cobalt (Co) (space group Fm$\bar{3}$m), N–N interstitial–interstitial complex, 108-site supercell, N–N distance 4.31 Å, no shared host neighbors, each N coordinated by 6 Co by DFT-r2SCAN (remark: not checked against measurements; r2SCAN overstates cobalt's moment) => binding energy (positive for attraction) 0.031 eV
amorphous multicomponent oxide with In, Ga and Zn cations in a mole ratio of 1:3:2, nearest metal to an H on metal at an O vacancy holding one H (charge +1) by HSE06 on r2SCAN geometries (remark: such values missed their lab check; a learned potential made the glass) => absolute ⁶⁷Zn C_Q (mean of 4 sites where that metal is Zn) 21.5 MHz, 4-site minimum of the magnitude of C_Q = eQV_zz/h for Zn-67 where the atom in question is Zn 18.8 MHz, ⁶⁷Zn C_Q magnitude (max of 4 Zn sites) 23.5 MHz, variability (1 SD) in the magnitude of the ⁶⁷Zn QCC (C_Q) across 4 Zn-occupied sites 2.1 MHz